Calculated properties

When VO2 (Pmn21, no. 31) is calculated with r²SCAN+U, the spin polarisation of a current along its best direction is 0.0 %, the largest altermagnetic splitting is 0.00 eV, the mean altermagnetic splitting is 0.000 eV and the lead of the best altermagnetic order over the best other is -30.2 meV per magnetic atom.
Experimentally, InO(OH) (Pmn21) has a density of 6.25 g/cm³ (X-ray density). When InO(OH) (P213, no. 198) is calculated with DFT (r2SCAN), the density is 6.44 g/cm³, the energy above competing phases is 35 meV/atom and the cohesive energy is 4.14 eV/atom.
When Ba2CoOsO6 (C2/m) is calculated with DFT (r2SCAN), the calculated least direct gap is 0.42 eV.
We ran r²SCAN+rVV10 on K2Au2P2Se6 (C2/m, no. 12) and found that its volume is 26.6 Å³ per atom.